DFT results

Bi5Se8 [F-43m] by PBEsol (remark: without LO-TO splitting) -> highest zone-center phonon 170 cm⁻¹
YAu6Al [C2/m] by PBEsol (remark: without LO-TO splitting) -> highest zone-center phonon 265 cm⁻¹
VW8Mo4 [R-3m] by PBEsol (remark: without LO-TO splitting) -> highest zone-center phonon 284 cm⁻¹
Pt4In [I4/m] by PBEsol (remark: without LO-TO splitting) -> highest zone-center phonon 170 cm⁻¹